Computed values

crystal & symmetry & case & functional & V/N [Å³ per atom] \\
\hline
monoclinic ZrHfCa$_{2}$O$_{6}$ & C2/m, No. 12 & - & DFT-HSE06 & 12.6 \\
Sr2Ca2Ru4SiGe3 & I4mm & +2.4% biaxial strain in the (001) plane & DFT-r2SCAN & 22.2 \\